When B₂C₈CdN₈ (P3̄m1, trigonal) is calculated with HSE06+BSE, the EB of the lowest-lying direct exciton is 2.979 eV, the first bright exciton energy EX is 5.766 eV and the BSE refractive index at 589 nm is 1.621. We ran HSE06+BSE on Cs2HfF4Br2 (C2/m) (+3% biaxial strain in the (001) plane) and found that its EB of the lowest-lying direct exciton is 1.979 eV, its first bright exciton energy EX is 4.609 eV and its BSE refractive index at 589 nm is 1.706.